When Re-doped HfS$_{2}$ (P3̅m1), 11.1% Re_Hf, 1.7×10²¹ cm⁻³ (bulk layered material, ordered neutral dopants, lattice constants fixed at pristine r2SCAN+rVV10 values, SOC neglected) is calculated with HSE06 on r2SCAN+rVV10 geometries (remark: not checked against measurements), the share of the conduction band edge on Re is 20 % and the spin splitting of the conduction band edge (minority minus majority) is -0.415 eV.